DFT-PBEsol run on K₂MgCl₂I₂ in I4/mmm finished: CBM effective mass = 0.39 m_0